Simulation summary

crystal & symmetry & system & method & remark & result \\
\hline
MnCr2GeSe6 & R3, #146 & neutral interstitial xenon atom, 30-atom cell, from the pure elements & optPBE-vdW & doubtful: it includes the strain energy of another functional's geometry & ΔEf 4.72 eV \\
MoPt2 (110) surface & Immm, #71 & 9.0 Å film & DFT-PBEsol & - & near-Fermi-level density of states (DOS, window half-width ≈ 0.2 eV) 0.698 states/eV per atom \\